Computed values

Nb3GeO6 [P6322], -0.8% (0001) biaxial strain | MS2 | electronic density of states near the Fermi level (within about 0.4 eV) 0.409 states/eV per atom
VW3S4Se4 [Imm2] | DFT (LDA) | electronic density of states near the Fermi level (within about 0.4 eV) 0.290 states/eV per atom